Calculated properties

* triclinic LiAgCdGeSe₃Te (P1): HSEsol (remark: doubtful: it includes the strain energy of another functional's geometry) enthalpy of mixing ΔH_mix from the Cm end members Li₂CdGeSe₃Te and Ag₂CdGeSe₃Te -4.239 meV atom⁻¹